DFT results

[LAK with a full core hole on r2SCAN geometries] a-InGaZnO₄ cooled at a rate of 270 × 10¹² K/s, O atom (of a hydroxyl; neighbours In at 2.16 Å (which has 6 O), In at 2.25 Å (6 O), Zn at 2.26 Å (5 O), Zn at 2.45 Å (5 O); H at 0.969 Å; 0.97 Å from the defect) at interstitial H (charge +1; as a hydroxyl; nearest metals In at 2.5 Å, Zn at 2.5 Å, Zn at 2.7 Å, Zn at 2.7 Å and In at 2.7 Å), smeared by 1 eV, energy axis anchored to the peak position measured for ZnO (remark: such values missed their lab check; a learned potential made the glass): oxygen K-edge photoabsorption onset (defined by σ reaching 0.25 Mb) = 533.25 eV, centre of gravity of the oxygen K-edge X-ray absorption spectrum over 528–548 eV = 539.47 eV, energy of the 1st of 2 peaks in the oxygen K-edge X-ray absorption spectrum = 535.0 eV, energy of the 2nd of 2 peaks in the O K-edge XANES = 540.8 eV
[LAK with a full core hole on r2SCAN geometries] amorphous ternary oxide containing indium and zinc in a mole ratio of 1 to 5, O atom (neighbours Zn at 1.97 Å (which has 4 O), Zn at 1.98 Å (4 O), Zn at 1.99 Å (4 O), In at 2.10 Å (5 O); 3.58 Å from the defect) at an O vacancy (charge +2; the missing O was bonded to 1 In and 2 Zn; nearest metals In at 2.1 Å, Zn at 2.3 Å, Zn at 2.4 Å, Zn at 3.1 Å and Zn at 3.1 Å), smeared by 1 eV, energy axis anchored to the peak position measured for ZnO (remark: such values missed their lab check; a learned potential made the glass): oxygen K-edge photoabsorption onset (defined by σ reaching 0.25 Mb) = 531.89 eV, centre of gravity of the oxygen K-edge X-ray absorption spectrum over 528–548 eV = 538.65 eV, energy of the 1st of 2 peaks in the oxygen K-edge X-ray absorption spectrum = 534.0 eV, energy of the 2nd of 2 peaks in the O K-edge XANES = 537.8 eV